DFT results

[PBEsol] Zr3Pt4Sb4 (I-42m): calculated smallest direct gap = 1.494 eV
[PET-OMat-S+D3(BJ) (machine-learned potential)] Ba2Li4Sn2SeS5Te2 (Cm): lowest optical phonon at the zone centre (negative if imaginary) = 38.81 cm⁻¹
[HSE06] PtAu2AgIn2 (R3m), at 1.5 GPa: calculated band gap = 0.0 eV
[GAM] Ir8Ga (I4/mmm): density of states within about 0.2 eV of the Fermi level = 1.242 states/eV per atom
[r2SCAN] Ca2W2N5 (C2/m), +3% shear strain between [010] and [001]: mean distance to the nearest neighbour = 1.972 Å, shortest distance from W to its first shell of neighbours = 1.778 Å, longest distance from W to its first shell of neighbours = 2.133 Å
[r2SCAN] PtGeS (Pca2_1): mean electron effective mass = 0.24 electron masses
[r2SCAN] TiNi5 (Cmmm), -1.5% biaxial strain in the (001) plane: lattice constant a = 3.477 Å, lattice constant b = 10.41 Å, lattice constant c = 3.628 Å, density = 8.636 g/cm³, mean distance to the nearest neighbour = 2.441 Å, shortest distance from Ti to its first shell of neighbours = 2.460 Å
[PBEsol+DMFT] Cr3Ge (Fm-3m): largest lasting moment of a d shell in the paramagnet = 0.628 μB, largest instantaneous moment of a d shell = 2.108 μB, mass enhancement of the quasiparticles = 1.604